## gaseous TaCl(OMe), name: chloro(methoxo)tantalum
ωB97M-V//ωB97X-D3(BJ) results
remark: a ground state's spin is unsure; spin-contaminated
Ta 6s component of the MO emptied upon vertical ionization: 58 %
Ta 5d component of the MO emptied upon vertical ionization: 40 %
root-mean-square orbital radius r_rms of the electron removed by vertical ionization: 1.7 Å

## gaseous TaO2, name: tantalum dioxide
ωB97M-V//ωB97X-D3(BJ) results
Ta 6s component of the MO emptied upon vertical ionization: 59 %
Ta 5d component of the MO emptied upon vertical ionization: 32 %
ionized-orbital character not attributable to occupied free-atom shells (vertical ionization): 6 %
root-mean-square orbital radius r_rms of the electron removed by vertical ionization: 1.6 Å

## gaseous Ta(OH)2, name: dihydroxotantalum
ωB97M-V//ωB97X-D3(BJ) results
remark: a ground state's spin is unsure
Ta 6s component of the MO emptied upon vertical ionization: 65 %
Ta 5d component of the MO emptied upon vertical ionization: 34 %
root-mean-square orbital radius r_rms of the electron removed by vertical ionization: 1.8 Å

## gaseous Ta(NtBu)(NH2), name: amido(tert-butylimido)tantalum
ωB97M-V//ωB97X-D3(BJ) results
Ta 6s component of the MO emptied upon vertical ionization: 57 %
Ta 5d component of the MO emptied upon vertical ionization: 33 %
ionized-orbital character not attributable to occupied free-atom shells (vertical ionization): 6 %
root-mean-square orbital radius r_rms of the electron removed by vertical ionization: 1.8 Å